Simulation summary

Formula & Space group & System & Functional & Remark & Result \\
\hline
Mg2NbIr & F-43m & neutral Ir vacancy, 64-atom cell, from the pure elements & optB88-vdW & doubtful: it includes the strain energy of another functional's geometry & energy of formation 5.2 eV \\
Pd-Ag-Sn compound PdAg$_{4}$Sn & C2/m & (010)-oriented surface, 6.4 Å thick & PBEsol & - & average DOS within approximately ±0.2 eV of the Fermi level 0.361 states/eV per atom \\
TaNb$_{2}$VN$_{4}$ (tantalum niobium vanadium nitride) & P$\bar{6}$m2 & W incorporated on the vanadium sublattice, sublattice concentration 1/4 & WC & doubtful: it includes the strain energy of another functional's geometry & substitution energy 1.2 eV \\
Mg-Y-Rh compound MgYRh & Pnma & (001)-oriented surface, 12.7 Å thick & TM & - & average DOS within approximately ±0.2 eV of the Fermi level 0.542 states/eV per atom \\
ordered Ta$_{0.5}$Nb$_{0.5}$W & Fm$\bar{3}$m & (110)-oriented surface, 9.1 Å thick & r2SCAN & - & average DOS within approximately ±0.2 eV of the Fermi level 0.830 states/eV per atom \\
Ba-Au-Sn compound BaAuSn$_{3}$ & I4mm & - & optB86b-vdW & doubtful: it includes the strain energy of another functional's geometry & heat of formation -0.6 eV per atom \\
BaSr2Hf3O9 & P4/mmm & - & DD-RSH-CAM & - & calculated largest energy gap near the Fermi level 6.641 eV; calculated electronic gap between occupied and empty levels 6.641 eV \\
Hf-Pt compound HfPt$_{8}$ & C2/m & - & optPBE-vdW & - & average DOS within approximately ±0.4 eV of the Fermi level 0.834 states/eV per atom \\
Sc3GaAl2N6 & P3m1 & O substituting for N (site 6 of 6), 1 in 18 & PBEsol & - & substitution energy -1.1 eV \\
Ta-Cu-Zn compound TaCuZn$_{2}$ & P4mm & - & PBEsol & - & average DOS within approximately ±0.4 eV of the Fermi level 0.406 states/eV per atom \\
Sr-Cu compound Sr$_{5}$Cu$_{3}$ & Fmmm & - & r2SCAN+rVV10 & - & average DOS within approximately ±0.4 eV of the Fermi level 0.661 states/eV per atom \\
TaIrCoAl & P4mm & - & r2SCAN & - & average DOS within approximately ±0.4 eV of the Fermi level 0.583 states/eV per atom \\
Ga6Al2PNAs6 & Amm2 & - & PET-OMat-S (machine-learned potential) & - & shear modulus (VRH average) 42.60 GPa; polycrystalline Young's modulus (Hill) 106.2 GPa; max. Γ phonon freq. (computed cell) 525.3 cm⁻¹; E$_{mix}$ (ref. Ga$_{3}$AlPAs$_{3}$ and Ga$_{3}$AlNAs$_{3}$, both Pmm2) -5.177 meV per atom; Poisson's ratio (Hill) 0.246; H$_{V}$ (empirical estimate) 6.433 GPa \\
ordered In$_{0.5}$Ga$_{0.5}$N & Pm & Pb incorporated on the In sublattice (site 2 of 3), sublattice concentration 1/6 & vdW-DF3-opt2 & - & substitution energy 2.0 eV \\
La$_{6}$Rh$_{10}$Pt$_{2}$Ga$_{3}$As$_{9}$ & C2 & closely spaced impurity pair & r2SCAN & doubtful: the cells may differ in a second way, such as a distortion that only some of them made, so their differences needn't come from the stated change & binding energy E$_{b}$ of the defect pair (negative for attraction) -0.305 eV \\
Zr$_{3}$Ti$_{3}$GeSi$_{2}$ & P31m & - & PBEsol & - & average DOS within approximately ±0.4 eV of the Fermi level 0.776 states/eV per atom \\